First-principles data

Formula & Space group & Theory & Result \\
\hline
Ni2Ce3B2N3 & I4/mmm, #139 & DFT (r2SCAN) & mean Bader basin volume V_Bader of Ce 17.4 Å³; mean Bader basin volume V_Bader of Ni 11.8 Å³; mean Bader basin volume V_Bader of B 6.7 Å³; mean Bader basin volume V_Bader of N 13.4 Å³ \\
Co4Cu4Sr7BaO24 & Cm, #8 & r2SCAN+U & mean Bader basin volume V_Bader of Ba 19.4 Å³; mean Bader basin volume V_Bader of Sr 15.0 Å³; mean Bader basin volume V_Bader of Cu 7.1 Å³; mean Bader basin volume V_Bader of Co 6.7 Å³; mean Bader basin volume V_Bader of O 11.5 Å³ \\
Rb2NaMnF6 & I4/mmm & r2SCAN+U & mean Bader basin volume V_Bader of Rb 23.5 Å³; mean Bader basin volume V_Bader of Na 7.8 Å³; mean Bader basin volume V_Bader of Mn 7.4 Å³; mean Bader basin volume V_Bader of F 14.7 Å³ \\
C10H14O5 & Cc, #9 & r2SCAN+rVV10 & mean Bader basin volume V_Bader of C 7.2 Å³; mean Bader basin volume V_Bader of H 6.0 Å³; mean Bader basin volume V_Bader of O 15.9 Å³ \\
orthorhombic NiPr2O4 & Cmce, #64 & r2SCAN+U & mean Bader basin volume V_Bader of Pr 17.0 Å³; mean Bader basin volume V_Bader of Ni 8.0 Å³; mean Bader basin volume V_Bader of O 12.9 Å³ \\
PdNi3TiZr2As4 & Pm, #6 & DFT (r2SCAN) & mean Bader basin volume V_Bader of Zr 13.6 Å³; mean Bader basin volume V_Bader of Ti 10.8 Å³; mean Bader basin volume V_Bader of Ni 13.2 Å³; mean Bader basin volume V_Bader of Pd 17.2 Å³; mean Bader basin volume V_Bader of As 20.7 Å³ \\
In2Ag3Mg3 & Pmmn, #59 & DFT (r2SCAN) & mean Bader basin volume V_Bader of Mg 7.0 Å³; mean Bader basin volume V_Bader of Ag 26.7 Å³; mean Bader basin volume V_Bader of In 27.2 Å³ \\
VInF4 & C2/c, #15 & r2SCAN+U & mean Bader basin volume V_Bader of In 25.8 Å³; mean Bader basin volume V_Bader of V 7.8 Å³; mean Bader basin volume V_Bader of F 13.8 Å³ \\
PtMgTe & F-43m, #216 & DFT (r2SCAN) & mean Bader basin volume V_Bader of Mg 6.2 Å³; mean Bader basin volume V_Bader of Pt 28.5 Å³; mean Bader basin volume V_Bader of Te 29.5 Å³ \\
Mn2K3Cl7 & I4/mmm, #139 & r2SCAN+U+rVV10 & mean Bader basin volume V_Bader of K 22.3 Å³; mean Bader basin volume V_Bader of Mn 10.8 Å³; mean Bader basin volume V_Bader of Cl 31.9 Å³ \\
NbScSi & I4/mmm, #139 & DFT (r2SCAN) & mean Bader basin volume V_Bader of Sc 12.0 Å³; mean Bader basin volume V_Bader of Nb 17.1 Å³; mean Bader basin volume V_Bader of Si 26.4 Å³ \\
In9Co2Ba & P6/mmm, #191 & DFT (r2SCAN) & mean Bader basin volume V_Bader of Ba 30.8 Å³; mean Bader basin volume V_Bader of Co 15.4 Å³; mean Bader basin volume V_Bader of In 24.5 Å³ \\